First-principles data

At the GGA-PBEsol level, a tetragonal Nb3In(110) slab (space group P4/mmm, #123) (7.2 Å slab) shows a surface energy of 2.01 J/m^2.
At the WC level, the (001) surface of Y2Pt (space group Pnma) (17.4 Å film) shows a work function Φ of 2.12 eV.
According to r²SCAN, a neutral O vacancy (4-fold site) in Mn2V2O7 (space group P-1) (66-atom cell) has a net magnetic moment of the simulation cell (spin only) of 62 μ_B and a highest spin moment of any atom of 4.206 μ_B.
At the r²SCAN level, monoclinic HfZrTaTiO8 (space group P2, #3) shows a calculated density of 6.464 g cm⁻³, an average nearest-neighbor distance of 2.006 Å, a lattice parameter a of 5.607 Å, a lattice parameter b of 5.603 Å, a c-axis lattice parameter of 5.836 Å and a ∠(a, c) of the conventional cell of 118.6 °.